Task: estimate the HISS result for strontium cadmium oxide (Sr₂Cd₃O₅) (Immm) (remark: doubtful).
Answer: computed bandgap energy 1.52 eV

Task: estimate the LDA+SOC result for Ca4AuGa (P4/mmm).
Answer: computed bandgap energy 0.00 eV

Task: estimate the PBEsol+D3(BJ) result for strontium aluminum telluride (SrAl₂Te₄) (I422).
Answer: computed bandgap energy 1.30 eV

Q: What does DD-RSH-CAM give for sodium silver fluoride (NaAgF₂) (P2₁/m) ([100] axis strained uniaxially by +2%)?
A: The computed bandgap energy is 5.64 eV.